TiAg [P-3m1] (2 + 2 superlattice) was studied in DFT-PBEsol, where its density of states within about 0.4 eV of the Fermi level equals 0.908 states/eV per atom, its Drude plasma energy (mean over directions) equals 2.990 eV, its Drude plasma energy (in the basal plane) equals 2.990 eV, its Drude plasma energy (along c) equals 2.990 eV, its resistivity times mean free path, ρλ (mean over directions) equals 15.47 10⁻¹⁶ Ω m² and its resistivity times mean free path, ρλ (in the basal plane) equals 15.32 10⁻¹⁶ Ω m².

Within r2SCAN+SOC, rock-salt InSe [Fm-3m] is found to have a density of states within about 0.4 eV of the Fermi level of 0.449 states/eV per atom.

Within DFT-PBEsol, Mg2La3ScZr2O2 [Fmmm] is found to have a density of states within about 0.4 eV of the Fermi level of 0.825 states/eV per atom, a shear modulus (Hill average) of 41.92 GPa, a Young's modulus (Hill average) of 106.8 GPa, a highest zone-centre vibration of the computed cell of 444.1 cm⁻¹, a Poisson's ratio (Hill average) of 0.274 and a longitudinal speed of sound in a polycrystal of 4.900 km/s.

Within hybrid DFT (HSE06), face-centered cubic Ru is found to have a density of states within about 0.4 eV of the Fermi level of 0.823 states/eV per atom.

Within hybrid DFT (HSE06), Mg6HfZr2In3 [C2/m] is found to have a density of states within about 0.4 eV of the Fermi level of 0.368 states/eV per atom and an energy of mixing from Mg2HfIn and Mg2ZrIn in the P4/mmm structure of -0.274 meV/atom.

MoRuCoSi3 [Pmm2] was studied in DFT (LDA), where its density of states within about 0.4 eV of the Fermi level equals 0.457 states/eV per atom.

paramontroseite VO2 (+1% biaxial strain in the (001) plane) was studied in DFT (r2SCAN), where its density of states within about 0.4 eV of the Fermi level equals 0.435 states/eV per atom, its spin polarisation near the Fermi level equals 99.96 %, its largest spin moment on one atom equals 0.930 μB, its energy relative to the unstrained cell equals 1.216 meV/atom and its mean in-plane stress, positive in tension equals 1.923 GPa.

YScGe2 [Pm] was studied in r2SCAN+SOC, where its density of states within about 0.4 eV of the Fermi level equals 0.485 states/eV per atom and its energy of mixing from ScGe and YGe in the Cmcm structure equals 30.78 meV/atom.